Computed values

K<sub>4</sub>Ta<sub>3</sub>NbS<sub>12</sub> (R3m) | HSE06@PBE | theoretical band gap: 1.1 eV
silicon(IV) oxide, film with its surfaces parallel to the (001) planes, about 9 Å thick, with Se for the outermost O | PBE+D3 | theoretical band gap: 2.4 eV
rock-salt gallium mononitride (Fm-3m), (001) surface plane, 12.8 Å film | HSE06 | theoretical band gap: 1.2 eV [observed: bulk GaN (adamantine): band gap = 3.4 eV (300 K)]
Ga<sub>3</sub>AlAs<sub>3</sub>Sb (Cm), (010) surface plane, 4.1 Å film | HSE06@PBE | theoretical band gap: 2.1 eV
rhombohedral diantimony tritelluride (R-3m), atomically thin sheet, 2 layers | HSE06 | theoretical band gap: 0.7 eV [observed: bulk Sb2Te3 (rhombohedral, R-3m): band gap = 0.3 eV]
Sb2Se2Te (R3m), sheet, 1 layer | HSE06 | theoretical band gap: 1.1 eV
CrB-type HfNi, (010) surface plane, 14.6 Å film | PBEsol | theoretical band gap: 0.0 eV
NbS2 (I41/amd), (001) surface, 11.9 Å film | RPBE | theoretical band gap: 0.0 eV [observed: bulk NbS2 (2H, P63/mmc): band gap = 0 eV (a metal, no gap)]
La<sub>4</sub>S<sub>5</sub>O (Cm), (010) surface plane, 4.3 Å film | PBE+D3(BJ) | theoretical band gap: 2.4 eV
Mo<sub>4</sub>GaS<sub>8</sub> (F-43m), (001) surface plane, 4.8 Å film | AM05 | theoretical band gap: 0.0 eV
MgZnSc<sub>4</sub>Se<sub>8</sub> (F-43m) | SCAN | theoretical band gap: 0.9 eV
sodium bismuth tetrafluoride (R-3m), (11-20) surface plane, 8.2 Å film | PBE0@PBE | theoretical band gap: 6.6 eV